We ran DFT-r2SCAN on orthorhombic CaSnO<sub>3</sub> (calcium tin oxide) (Imma) and found that its IR intensity of the strongest mode is 508 km/mol per formula unit, its total IR intensity per unit volume is 59.79 km/mol per Å³, its ratio of strongest-line to total infrared intensity (I<sub>max</sub>/I<sub>tot</sub>) is 14 % and its ω<sub>max</sub>(Γ) without LO-TO splitting is 753 1/cm.